{"compound": "GeAsN3", "space_group": "P21, monoclinic", "method": "HSE", "lattice thermal conductivity in its best direction at 300 K by the Boltzmann equation in HSE06 [W/(m K)]": 50.38}
{"compound": "CsCl-type iron rhodium", "system": "(110) face", "method": "r²SCAN", "work function [eV]": 4.78}